Calculated properties

Sn3S2I2 [C2/m]
functional: r²SCAN
mean distance from Sn to its 3 nearest neighbours: 2.839 Å